{"compound": "amorphous indium gallium zinc oxide with an atomic ratio of In:Ga:Zn = 5:1:3", "system": "O atom (bonded to 3 In and 1 Zn at 2.07 to 2.21 Å), quenched, defect-free, sample ID 2", "method": "LAK on r²SCAN geometries", "remark": "such values missed their lab check; a learned potential made the glass", "oxygen-17 quadrupolar coupling C_Q [MHz]": -2.49}
{"compound": "a-InGaZnO4", "system": "O atom (bonded to 2 In, 1 Ga and 1 Zn; 3.68 Å from the defect) at an O vacancy (charge +2; the missing O was bonded to 1 Ga and 3 Zn; nearest metals Zn at 2.1 Å, Zn at 2.1 Å, Ga at 2.1 Å, Zn at 2.3 Å and Ga at 3.1 Å)", "method": "r²SCAN", "remark": "such values missed their lab check; a learned potential made the glass", "oxygen-17 quadrupolar coupling C_Q [MHz]": -3.19, "EFG asymmetry parameter η": 0.32}
{"compound": "amorphous indium gallium zinc oxide with an atomic ratio of In:Ga:Zn = 4:2:3", "system": "O atom (bonded to 3 In; 3.12 Å from the defect) at interstitial H (charge -1; as H on metal; nearest metals In at 1.8 Å, In at 2.0 Å, Ga at 2.8 Å, Zn at 3.3 Å and Zn at 3.4 Å)", "method": "HSE06 on r²SCAN geometries", "remark": "such values missed their lab check; a learned potential made the glass; usually not the lowest form at this charge; includes a lasting rearrangement of the glass", "oxygen-17 quadrupolar coupling C_Q [MHz]": -3.44}
{"compound": "amorphous In-Ga-Zn oxide (In:Ga:Zn = 2:1:3)", "system": "O atom (bonded to 1 In, 1 Ga and 2 Zn at 1.90 to 2.61 Å), defect-free, quenched sample 1", "method": "HSE06 on r²SCAN geometries", "remark": "such values missed their lab check; a learned potential made the glass", "oxygen-17 quadrupolar coupling C_Q [MHz]": -1.81}
{"compound": "amorphous indium gallium zinc oxide with an atomic ratio of In:Ga:Zn = 1:3:6", "system": "O atom (bonded to 2 Ga and 1 Zn; 2.86 Å from the defect) at an O vacancy holding two H (charge +2; as one H on metal and a hydroxyl; the missing O was bonded to 1 Ga and 3 Zn; nearest metals Ga at 1.7 Å, Zn at 2.0 Å, Zn at 2.1 Å, Zn at 2.4 Å and Ga at 3.3 Å)", "method": "LAK on r²SCAN geometries", "remark": "such values missed their lab check; a learned potential made the glass; includes a lasting rearrangement of the glass", "oxygen-17 quadrupolar coupling C_Q [MHz]": 4.73}
{"compound": "a-In2O3", "system": "O atom (bonded to 3 In; 2.86 Å from the defect) at interstitial H (charge -1; as H on metal; nearest metals In at 1.9 Å, In at 1.9 Å, In at 2.6 Å, In at 2.6 Å and In at 3.8 Å)", "method": "HSE06 on r²SCAN geometries", "remark": "such values missed their lab check; a learned potential made the glass; usually not the lowest form at this charge", "oxygen-17 quadrupolar coupling C_Q [MHz]": 5.35}
{"compound": "amorphous indium gallium zinc oxide with an atomic ratio of In:Ga:Zn = 3:1:1", "system": "O atom (bonded to 3 In and 1 Zn; 3.90 Å from the defect) at interstitial H (charge +1; as a hydroxyl; nearest metals In at 2.6 Å, In at 2.6 Å, In at 3.0 Å, Ga at 3.2 Å and In at 3.8 Å)", "method": "LAK on r²SCAN geometries", "remark": "such values missed their lab check; a learned potential made the glass", "oxygen-17 quadrupolar coupling C_Q [MHz]": -1.82}
{"compound": "a-Ga2O3", "system": "O atom (bonded to 3 Ga at 1.83 to 1.88 Å), quenched, defect-free, sample ID 4", "method": "LAK on r²SCAN geometries", "remark": "such values missed their lab check; a learned potential made the glass", "oxygen-17 quadrupolar coupling C_Q [MHz]": 5.88}
{"compound": "a-GaZnO (Ga:Zn = 1:1)", "system": "O atom (bonded to 1 Ga and 3 Zn at 1.83 to 2.40 Å), quenched, defect-free, sample ID 1", "method": "r²SCAN with semicore states", "remark": "such values missed their lab check; a learned potential made the glass", "oxygen-17 quadrupolar coupling C_Q [MHz]": 3.77}
{"compound": "amorphous indium gallium zinc oxide with an atomic ratio of In:Ga:Zn = 2:1:1", "system": "O atom (bonded to 3 In; 3.23 Å from the defect) at interstitial H (charge -1; as a hydroxyl; nearest metals Zn at 2.4 Å, Ga at 2.9 Å, In at 2.9 Å, In at 2.9 Å and In at 3.0 Å)", "method": "r²SCAN", "remark": "such values missed their lab check; a learned potential made the glass; it may ionize in a larger cell; metals trap two of the electrons, and in HSE06 such forms are almost never as stable as charge +1; the sign means little, as η is near 1", "oxygen-17 quadrupolar coupling C_Q [MHz]": 4.43, "EFG asymmetry parameter η": 0.92}
{"compound": "a-InGaO (In:Ga = 2:1)", "system": "O atom (bonded to 3 In and 1 Ga at 2.00 to 2.44 Å), quenched, defect-free, sample ID 2", "method": "r²SCAN", "remark": "such values missed their lab check; a learned potential made the glass", "oxygen-17 quadrupolar coupling C_Q [MHz]": 3.21, "EFG asymmetry parameter η": 0.78}
{"compound": "a-InGaO (In:Ga = 3:1)", "system": "O atom (bonded to 4 In; 2.53 Å from the defect) at interstitial H (charge -1; as H on metal; nearest metals In at 1.9 Å, In at 2.0 Å, In at 3.2 Å, In at 3.4 Å and In at 3.5 Å)", "method": "HSE06 on r²SCAN geometries", "remark": "such values missed their lab check; a learned potential made the glass; usually not the lowest form at this charge", "oxygen-17 quadrupolar coupling C_Q [MHz]": -2.94}
{"compound": "amorphous In-Ga oxide (In:Ga = 1:1)", "system": "O atom (bonded to 1 In and 2 Ga; 3.16 Å from the defect) at an O vacancy (charge +2; the missing O was bonded to 1 In and 2 Ga; nearest metals Ga at 1.9 Å, In at 2.5 Å, Ga at 2.7 Å, In at 3.4 Å and Ga at 3.5 Å)", "method": "LAK on r²SCAN geometries", "remark": "such values missed their lab check; a learned potential made the glass; includes a lasting rearrangement of the glass", "oxygen-17 quadrupolar coupling C_Q [MHz]": 3.94}
{"compound": "amorphous indium gallium zinc oxide with an atomic ratio of In:Ga:Zn = 2:2:1", "system": "O atom (bonded to 3 In and 1 Zn at 1.91 to 2.25 Å), quenched, defect-free, sample ID 1", "method": "r²SCAN with semicore states", "remark": "such values missed their lab check; a learned potential made the glass", "oxygen-17 quadrupolar coupling C_Q [MHz]": -2.76}
{"compound": "a-InZnO (In:Zn = 1:1)", "system": "O atom (bonded to 3 In and 1 Zn; 3.66 Å from the defect) at interstitial H (charge -1; as a hydroxyl; nearest metals Zn at 2.0 Å, In at 2.4 Å, In at 2.7 Å, In at 2.7 Å and In at 3.0 Å)", "method": "LAK on r²SCAN geometries", "remark": "such values missed their lab check; a learned potential made the glass; metals trap two of the electrons, and in HSE06 such forms are almost never as stable as charge +1", "oxygen-17 quadrupolar coupling C_Q [MHz]": 2.18}
{"compound": "amorphous indium gallium zinc oxide with an atomic ratio of In:Ga:Zn = 10:1:1", "system": "O atom (bonded to 3 In at 2.05 to 2.21 Å), quenched, defect-free, sample ID 3", "method": "r²SCAN with semicore states", "remark": "such values missed their lab check; a learned potential made the glass", "oxygen-17 quadrupolar coupling C_Q [MHz]": 5.73}
{"compound": "amorphous In-Ga-Zn oxide (In:Ga:Zn = 3:2:1)", "system": "O atom (bonded to 2 In, 1 Ga and 1 Zn; 3.18 Å from the defect) at an O vacancy (charge 0; the missing O was bonded to 2 In and 1 Ga; nearest metals In at 1.7 Å, In at 1.8 Å, Ga at 2.4 Å, In at 3.0 Å and Ga at 3.4 Å)", "method": "LAK on r²SCAN geometries", "remark": "such values missed their lab check; a learned potential made the glass", "oxygen-17 quadrupolar coupling C_Q [MHz]": 1.07}
{"compound": "amorphous indium gallium zinc oxide with an atomic ratio of In:Ga:Zn = 1:1:4", "system": "O atom (bonded to 1 In, 1 Ga and 1 Zn at 1.83 to 2.22 Å), quenched, defect-free, sample ID 4", "method": "HSE06 on r²SCAN geometries", "remark": "such values missed their lab check; a learned potential made the glass", "oxygen-17 quadrupolar coupling C_Q [MHz]": 5.08}
{"compound": "amorphous In-Ga-Zn oxide (In:Ga:Zn = 1:1:2)", "system": "O atom (bonded to 1 In, 1 Ga and 2 Zn; 3.07 Å from the defect) at interstitial H (charge +1; as a hydroxyl; nearest metals Ga at 2.4 Å, Zn at 2.6 Å, Zn at 2.8 Å, Ga at 2.8 Å and In at 3.0 Å)", "method": "LAK on r²SCAN geometries", "remark": "such values missed their lab check; a learned potential made the glass", "oxygen-17 quadrupolar coupling C_Q [MHz]": -2.79}
{"compound": "a-InZnO (In:Zn = 1:2)", "system": "O atom (bonded to 1 In and 3 Zn; 2.73 Å from the defect) at interstitial H (charge -1; as H on metal; nearest metals Zn at 1.6 Å, In at 2.3 Å, In at 2.5 Å, Zn at 2.8 Å and In at 3.1 Å)", "method": "LAK on r²SCAN geometries", "remark": "such values missed their lab check; a learned potential made the glass; the structure isn't a minimum in HSE06; usually not the lowest form at this charge; includes a lasting rearrangement of the glass; the sign means little, as η is near 1", "oxygen-17 quadrupolar coupling C_Q [MHz]": 1.76}
{"compound": "amorphous In-Zn oxide (In:Zn = 1:3)", "system": "O atom (bonded to 1 In and 3 Zn at 1.99 to 2.25 Å), defect-free, quenched sample 3", "method": "r²SCAN", "remark": "such values missed their lab check; a learned potential made the glass", "oxygen-17 quadrupolar coupling C_Q [MHz]": 1.66, "EFG asymmetry parameter η": 0.82}
{"compound": "amorphous In-Ga-Zn oxide (In:Ga:Zn = 1:2:1)", "system": "O atom (bonded to 2 Ga and 1 Zn at 1.82 to 1.97 Å), defect-free, quenched sample 3", "method": "r²SCAN with semicore states", "remark": "such values missed their lab check; a learned potential made the glass", "oxygen-17 quadrupolar coupling C_Q [MHz]": 5.34}
{"compound": "a-InZnO (In:Zn = 5:1)", "system": "O atom (bonded to 3 In at 2.06 to 2.27 Å), quenched, defect-free, sample ID 2", "method": "LAK on r²SCAN geometries", "remark": "such values missed their lab check; a learned potential made the glass", "oxygen-17 quadrupolar coupling C_Q [MHz]": 4.87}
{"compound": "amorphous indium gallium zinc oxide with an atomic ratio of In:Ga:Zn = 2:1:2", "system": "O atom (of a hydroxyl; neighbours Zn at 1.96 Å (which has 3 O), Ga at 1.96 Å (5 O), Zn at 2.24 Å (5 O); H at 1.004 Å; 1.0 Å from the defect) at interstitial H (charge -1; as a hydroxyl; nearest metals Ga at 2.4 Å, Zn at 2.4 Å, Zn at 2.6 Å, Zn at 2.7 Å and Zn at 2.9 Å)", "method": "HSE06 on r²SCAN geometries", "remark": "such values missed their lab check; a learned potential made the glass; metals trap two of the electrons, and in HSE06 such forms are almost never as stable as charge +1; includes a lasting rearrangement of the glass; the sign means little, as η is near 1", "oxygen-17 quadrupolar coupling C_Q [MHz]": -4.41, "EFG asymmetry parameter η": 1}
{"compound": "a-GaZnO (Ga:Zn = 2:1)", "system": "O atom (bonded to 2 Ga and 1 Zn; 3.06 Å from the defect) at an O vacancy (charge 0; the missing O was bonded to 3 Ga; nearest metals Ga at 1.6 Å, Ga at 1.7 Å, Ga at 2.4 Å, Ga at 2.8 Å and Zn at 3.1 Å)", "method": "HSE06 on r²SCAN geometries", "remark": "such values missed their lab check; a learned potential made the glass; includes a lasting rearrangement of the glass; the sign means little, as η is near 1", "oxygen-17 quadrupolar coupling C_Q [MHz]": 4.62}
{"compound": "a-InZnO (In:Zn = 2:1)", "system": "O atom (bonded to 2 In and 1 Zn; 3.09 Å from the defect) at an O vacancy holding one H (charge -1; as H on metal; the missing O was bonded to 3 In; nearest metals In at 2.0 Å, In at 2.0 Å, In at 2.2 Å, In at 3.3 Å and In at 3.8 Å)", "method": "LAK on r²SCAN geometries", "remark": "such values missed their lab check; a learned potential made the glass; the structure isn't a minimum in HSE06; it may ionize in a larger cell; metals trap two of the electrons, and in HSE06 such forms are almost never as stable as charge +1; includes a lasting rearrangement of the glass", "oxygen-17 quadrupolar coupling C_Q [MHz]": 4.06}
{"compound": "amorphous indium gallium zinc oxide with an atomic ratio of In:Ga:Zn = 1:4:1", "system": "O atom (bonded to 1 In, 1 Ga and 2 Zn at 1.86 to 2.20 Å), quenched, defect-free, sample ID 2", "method": "HSE06 on r²SCAN geometries", "remark": "such values missed their lab check; a learned potential made the glass", "oxygen-17 quadrupolar coupling C_Q [MHz]": -3.20}
{"compound": "a-GaZnO (Ga:Zn = 5:1)", "system": "O atom (bonded to 3 Ga; 3.25 Å from the defect) at an O vacancy holding one H (charge -1; as H on metal; the missing O was bonded to 2 Ga and 2 Zn; nearest metals Ga at 1.4 Å, Ga at 1.7 Å, Ga at 2.1 Å, Ga at 3.0 Å and Ga at 3.6 Å)", "method": "r²SCAN", "remark": "such values missed their lab check; a learned potential made the glass; metals trap two of the electrons, and in HSE06 such forms are almost never as stable as charge +1; the sign means little, as η is near 1", "oxygen-17 quadrupolar coupling C_Q [MHz]": -4.25, "EFG asymmetry parameter η": 0.90}